Simulation summary

When iridium substituting for gallium (Ir_Ga) in beta-Ga2O3 (charge +2, spin 1, on the Ga site with 6 O at a mean 2.00 Å, about Cs symmetry) is calculated with DD-PBE0 on HSE06 geometries, the sum of Ga atomic spin populations is 0.02 electrons, the sum of Ir atomic spin populations is 1.22 electrons and the sum of O atomic spin populations is 0.76 electrons.
When the vacancy-manganese pair (V_N–Mn_Ga) in GaN (charge 0, spin 5/2, about Cs symmetry) is calculated with PBEsol on HSE06 geometries, the sum of Ga atomic spin populations is 0.24 electrons, the sum of Mn atomic spin populations is 4.30 electrons and the sum of N atomic spin populations is 0.46 electrons.